InK2 [#191] by WC -> formation energy 0.07 eV/atom
CoPt2Fe2Mn [#123] by PET-OMat-S (machine-learned potential) -> formation energy -0.19 eV/atom
Ti3Fe2Pd [P4/mmm] by MACE-MPA-0 (machine-learned potential) -> formation energy -0.45 eV/atom
Cu3AsSSe3 [#8] by r²SCAN (remark: doubtful: it includes the strain energy of another functional's geometry) -> formation energy -0.21 eV/atom
Sc2GeS [#156] by GGA-PBEsol -> formation energy -1.35 eV/atom
MoSnSSe3 [#6] by rev-vdW-DF2 -> formation energy -0.37 eV/atom
AuRbS2O8 [#2] by GGA-PBEsol -> formation energy -1.32 eV/atom
GaAu2Ge2 [#36] by r²SCAN -> formation energy 0.02 eV/atom
Cd3Mg2S2Te3 [#160] by GGA-PBEsol -> formation energy -0.65 eV/atom
CoZn4V4 [#139] by OFR2 (remark: doubtful: it includes the strain energy of another functional's geometry) -> formation energy -0.02 eV/atom
CrNb3C2N2 [#156] by PET-OMat-S (machine-learned potential) -> formation energy -0.56 eV/atom
BiLiO3 [#161] by LDA (remark: doubtful: it includes the strain energy of another functional's geometry) -> formation energy -1.52 eV/atom